First-principles data

orthorhombic NbWCo10Pt2Al2 (#44) | PBEsol | net moment: 0.47 μB per atom
tetragonal CoNiCu3Al5 (110) (#99), 6.2 Å thick | r2SCAN | net moment: 0.09 μB per atom
EuCdSn (P63mc) | r2SCAN | net moment: 2.34 μB per atom
rutile vanadium dioxide (100), 11.3 Å thick | PBEsol | net moment: 0.33 μB per atom
orthorhombic Na2ZnCuF6 (#38) | optPBE-vdW | net moment: 0.10 μB per atom
orthorhombic SrNi2ZnF8 (100) (#65), 10.2 Å thick | r2SCAN | net moment: 0.33 μB per atom
tetragonal praseodymium cuprate (100) (#139), 9.8 Å thick | PBEsol | net moment: 0.48 μB per atom
orthorhombic LaCrS3 (001) (#62), 6.5 Å thick | optB88-vdW | net moment: 0.60 μB per atom
HoRu2Si2 (I4/mmm), (100) surface, 4.1 Å film | PBEsol+SOC | net moment: 0.70 μB per atom
tetragonal Mg3Sc4Rh (110) (#123), 9.2 Å thick | r2SCAN (remark: doubtful) | net moment: 0.20 μB per atom
tetragonal Fe2CuAl3 (110) (#123), 6.1 Å thick | PBEsol | net moment: 0.50 μB per atom
tetragonal Co4Pt5Zn (110) (#123), 7.6 Å thick | WC | net moment: 0.95 μB per atom
Fe5Pt4Ni (Pmmm), (110) surface, 8.6 Å film | PBEsol | net moment: 1.67 μB per atom
PbMnBr4 (P2/m) | r2SCAN+D3(BJ)+SOC | net moment: 0.83 μB per atom
CoNi2Cu5 (R3m), (11-20) surface, 3.7 Å film | PBEsol | net moment: 0.39 μB per atom
RuCo2Ni (R3m) | r2SCAN | net moment: 1.29 μB per atom